First-principles data

At the r²SCAN level, the (110) surface of Tl2MgO4 [P4122] shows an ionization energy of 6.11 eV.
At the r²SCAN+rVV10 level, the cadmium metaarsenate (10-11) surface [P-31m] shows an ionization energy of 7.79 eV.
According to r²SCAN+rVV10, the (0001) surface of WBSe3 [P-3m1] has an ionization energy of 5.05 eV.
According to r²SCAN, the Bi4O7 (110) surface [P-1] has an ionization energy of 5.18 eV.
According to r²SCAN+rVV10, the (310) surface of Ba2SiH4 [Imm2] has an ionization energy of 2.98 eV.
According to r²SCAN+rVV10, the beta-gold monoselenide (100) surface [C2/m] has an ionization energy of 5.66 eV.
According to r²SCAN, the TaLa2LiO6 (011) surface [P21/c] has an ionization energy of 5.42 eV.
At the r²SCAN level, the (010) surface of Cs3WAsSe3 [Pnma] shows an ionization energy of 3.40 eV.
According to r²SCAN, the Ta2Zn3O8 (110) surface [C2/c] has an ionization energy of 7.49 eV.
At the r²SCAN level, the ZrCu2CaO4 (100) surface [Pbcm] shows an ionization energy of 3.49 eV.
According to r²SCAN, the (110) surface of Y2(CN2)3 [C2/m] has an ionization energy of 6.45 eV.
At the r²SCAN level, the gallium sesquisulfide (100) surface [C2/m] shows an ionization energy of 6.49 eV.